First-principles data

trigonal CoRu5 (space group P-3m1) by DFT (PBE) -> a-axis length 2.706 Å, cell parameter along the c axis 25.29 Å, theoretical density 11.69 g/cc, mean nearest-neighbor separation 2.610 Å
orthorhombic GeO4Si (space group Cmmm), +2% uniaxial strain along [100] by DFT (PBE) -> a-axis length 6.249 Å, b-axis lattice constant 6.219 Å, cell parameter along the c axis 2.782 Å, theoretical density 5.061 g/cc, mean nearest-neighbor separation 1.834 Å, minimum first-shell coordination distance d_min of O 1.800 Å
monoclinic InS (indium(II) sulfide) (space group C2/m) by PBE+D3(BJ) -> a-axis length 11.69 Å, b-axis lattice constant 3.973 Å, cell parameter along the c axis 4.240 Å, theoretical density 5.305 g/cc, mean nearest-neighbor separation 2.553 Å, cell angle beta (conventional cell) 110.9 degrees; vs experimental value: InS (orthorhombic, Pnnm): density = 5.2 g/cm³ (298 K)
monoclinic CdMgO4Zn2 (space group Pm), +1% uniaxial strain along [001] by DFT-LDA -> a-axis length 5.270 Å, b-axis lattice constant 3.260 Å, cell parameter along the c axis 11.60 Å, theoretical density 5.523 g/cc, mean nearest-neighbor separation 1.972 Å, minimum first-shell coordination distance d_min of Cd 2.137 Å